Computed values

Q: What does r²SCAN give for double perovskite La₂MgSnO₆?
A: The cell volume per atom is 13.0 Å³/atom.